Simulation summary

Zn replacing Al near the interface of an amorphous Al<sub>2</sub>O<sub>3</sub> layer on amorphous In<sub>3</sub>GaZn<sub>2</sub>O<sub>8</sub>, 1.2 Å into the amorphous Al2O3 from interface 2, at a site bonded to 4 O by TASK (remark: one site in one model; one charge is only metastable; involves a charge at which the stack's own anions bond to each other; the same calculation in HSE06 missed its lab check) -> (+1/0) charge transition level above the VBM of amorphous In<sub>3</sub>GaZn<sub>2</sub>O<sub>8</sub> -0.62 eV, (+1/-1) charge transition level above the VBM of amorphous In<sub>3</sub>GaZn<sub>2</sub>O<sub>8</sub> -0.51 eV